Calculated properties

[MACE-MPA-0 (machine-learned potential)] Pd2Fe2CoPtNi2 (Pmmm), 1 + 1 superlattice: bulk modulus B0 = 189 GPa
[PBEsol] sodium silver chloride (NaAgCl2) (P4/mmm), superlattice period 1 + 1: bulk modulus B0 = 41 GPa
[PET-OMAD-S (machine-learned potential)] K2CdPbPSb (Pc), 2 + 2 superlattice: bulk modulus B0 = 20 GPa
[PBE] B2 KCl (Pm-3m): bulk modulus B0 = 20 GPa [lab value: bulk modulus = 28.7 GPa (B2, high-pressure phase, extrapolated to zero pressure, static compression)]
[PET-OMat-S (machine-learned potential)] YAl2SiGe (P-3m1), superlattice period 2 + 2: bulk modulus B0 = 71 GPa
[MACE-MPA-0 (machine-learned potential)] TiWAl2Co2 (P-4m2), 2 + 2 superlattice: bulk modulus B0 = 187 GPa
[PET-OMAD-S (machine-learned potential)] niobium tungsten rhenium phosphide (NbWRe2P4) (Pmm2), superlattice period 1 + 1: bulk modulus B0 = 223 GPa
[SevenNet-0 (machine-learned potential)] lanthanum lutetium tantalum oxide (LaLuTa2O8) (P-1), superlattice period 2 + 2: bulk modulus B0 = 137 GPa
[Stillinger-Weber (force field)] Zn2Cd2S2TeSe (P-421m), superlattice period 2 + 2: bulk modulus B0 = 66 GPa
[MACE-MPA-0 (machine-learned potential)] Ru-Co-Ni compound RuCoNi (P3m1): bulk modulus B0 = 228 GPa
[MACE-MPA-0 (machine-learned potential)] Ti2MoWC2 (P3m1), 1 + 1 superlattice: bulk modulus B0 = 261 GPa
[PET-MAD-S 1.6 (machine-learned potential)] lithium barium sodium silicide (Li4BaNaSi2) (Pmm2), superlattice period 1 + 1: bulk modulus B0 = 27 GPa